Computed values

Formula, Space group, Functional, Result
Pa2NpO7, R-3m, DFT (r2SCAN), electron DOS effective mass 7.4 m₀; 300 K effective density of conduction-band states NC 5e+20 cm^-3; splitting between the lowest CB and the next like-spin CB 0.06 eV; separation between Ec↑ and Ec↓ 0.77 eV; effective mass of a hole (m*h) 11 m₀; valence-band density-of-states effective mass 14 m₀
MgPtCuIn, "F-43m, cubic", DFT (r2SCAN), density of states at the Fermi energy including spin-orbit interaction 0.28 per eV per atom
NiPd3Se4, "P42/m, tetragonal", DFT (r2SCAN), absorptance averaged over the solar spectrum in the opaque limit 52 %; luminous transmittance of a 10 nm thick film 26 %; spectral width of the hyperbolic regime 0.00 eV; average imaginary part of the interband relative permittivity (800–2500 nm) 16
Mn2O(PO4), "P-1, triclinic", r2SCAN+U, energy above the hull (EAH) 33 meV per atom; D_calc 3.87 g/cc
HfSbTe, Immm, r2SCAN+rVV10, average imaginary part of the interband relative permittivity (800–2500 nm) 21
CaY5Te6, "C2/m, monoclinic", r2SCAN+rVV10, bulk modulus K 64 GPa
Ba4Cu3Au, "Pmm2, orthorhombic", DFT (r2SCAN), unscreened plasma frequency 3.11 eV; RMS Fermi velocity 4.15 ×10⁵ m/s; ρ·λ 23.1 ×10⁻¹⁶ Ω m²; smallest intraband plasma frequency 2.50 eV; largest principal plasma frequency 3.51 eV; electrical resistivity times electron mean free path (ρ·λ) for transport along the best axis 19.0 ×10⁻¹⁶ Ω m²
BaMgSnAs2, Cmc21, r2SCAN+rVV10 shifted to the HSE06 gap, refractive index n (λ → ∞) 3.10; ε∞ 9.61; RI at 589 nm 3.71; long-wavelength birefringence 0.134; birefringence value (Δn) at λ = 589 nm 0.389; optical absorption edge at 1 μm⁻¹ (direct transitions only) 1.57 eV
Y5AuSb2, Pnma, r2SCAN+rVV10, Sb 5p orbital occupancy per atom 3.9; Sb 5p-band center vs. EF (occupied states) -3.19 eV
TiTa6Sn, "Amm2, orthorhombic", DFT (r2SCAN), ρ × λ (worst axis) 16.1 ×10⁻¹⁶ Ω m²; transport spin polarization 2 %
KLi4AlO4, "P21/c, monoclinic", DFT (r2SCAN), 11 component of the elastic stiffness tensor in Voigt notation 154 GPa; 12 component of the elastic stiffness tensor in Voigt notation 38.1 GPa; 13 component of the elastic stiffness tensor in Voigt notation 41.4 GPa; 22 component of the elastic stiffness tensor in Voigt notation 79.9 GPa; 23 component of the elastic stiffness tensor in Voigt notation 53.8 GPa; 33 component of the elastic stiffness tensor in Voigt notation 136 GPa
CaIn6Sn5, Immm, DFT (r2SCAN), electric field gradient Vzz at Ca -0.21 ×10²¹ V/m²; asymmetry parameter of the electric field gradient at Ca 0.37; magnitude of the Ca quadrupole coupling constant 0.209 MHz; highest Ca NQR frequency 0.044 MHz